First-principles data

Task: estimate the DFT-PBE result for the (010) surface of monoclinic B₃N₂P [Cm] (slab thickness = 4.0 Å).
Answer: vacuum work function 5.99 eV

Task: estimate the DFT-PBEsol result for the (112̄0) surface of sudburyite (palladium antimonide) (slab thickness = 6.1 Å).
Answer: vacuum work function 4.62 eV

Q: What does DFT-PBEsol give for the (112̄0) surface of hexagonal TiMoN₂ [P6̄m2] (slab thickness = 8.5 Å)?
A: The vacuum work function is 4.09 eV.

Q: What does DFT-PBE give for a (001) film of CrB (about 7 Å thick, with W for the outermost Cr) (remark: doubtful)?
A: The vacuum work function is 4.35 eV.

Task: estimate the optB88-vdW result for the (100) surface of tetragonal SrPd₂Ge₂ [I4/mmm] (slab thickness = 8.7 Å).
Answer: vacuum work function 3.62 eV

Task: estimate the DFT-PBE result for the (010) surface of orthorhombic TaNb₂CN₂ [Immm] (slab thickness = 6.6 Å).
Answer: vacuum work function 3.28 eV

Task: estimate the PW91 result for the (110) surface of tetragonal Mn₂CoNi [P4/mmm] (slab thickness = 6.1 Å).
Answer: vacuum work function 4.42 eV

Task: estimate the DFT-PBEsol result for the (11-20) surface of TaCu [R-3m] (8.3 Å film).
Answer: vacuum work function 3.81 eV

Q: What does DFT-PBE give for the (100) surface of SrNi2Ge2 [I4/mmm] (4.1 Å film)?
A: The vacuum work function is 3.61 eV.

Q: What does DFT-PBE give for the (001) surface of fcc nickel (slab thickness = 3.5 Å)?
A: The vacuum work function is 5.02 eV.
When it is measured, the work function is 5.22 eV ((001) face).

Task: estimate the DFT-PBE result for the (001) surface of orthorhombic CoNiAs₂ [Pnnm] (slab thickness = 3.6 Å).
Answer: vacuum work function 4.85 eV

Task: estimate the DFT-PBEsol result for the (100) surface of monoclinic HfTiGeSi₃ [C2] (slab thickness = 8.6 Å).
Answer: vacuum work function 4.11 eV